Computed values

MACE-MPA-0 (machine-learned potential) predicts that KSmS2 (No. 166) has a bulk modulus B of 37 GPa.